First-principles data

Crystal; Symmetry; Theory; Remark; Result
SnSc2Se4; Fd-3m; GGA-PBEsol; doubtful; "mean high-frequency relative permittivity 15.21; direction-averaged lattice contribution to the thermal conductivity at room temperature 1.077 W m-1 K-1; Tr(κL)/3 at room temperature with zero isotopic mass variance 1.083 W m-1 K-1; long-wavelength index of refraction (isotropic average) 3.900"
IrNaRb2Cl6; Fm-3m; r2SCAN meta-GGA; -; "mean high-frequency relative permittivity 2.986; long-wavelength index of refraction (isotropic average) 1.728; optical birefringence (extraordinary minus ordinary) 0.000"